DFT results

We ran HSE06 on RbTlNbBr6 (space group C2/c) and found that its sizes of the largest moments within atomic spheres (Nb) is 0.70 μB.
We ran HSE06 on Cs3CrF7 (space group Pbam) and found that its sizes of the largest moments within atomic spheres (Cr) is 1.64 μB.
We ran HSE06 on orthorhombic rhodium tetrafluoride (space group #65) and found that its sizes of the largest moments within atomic spheres (Rh) is 0.53 μB and its sizes of the largest moments within atomic spheres (F) is 0.15 μB.
When orthorhombic LaMnGaO₅ (space group #55) is calculated with HSE06, the sizes of the largest moments within atomic spheres (Mn) is 2.65 μB.